The (100) surface of MoRu6 (space group C2/m) (8.4 Å film) was studied in optB86b-vdW, where its vacuum work function equals 4.6 eV.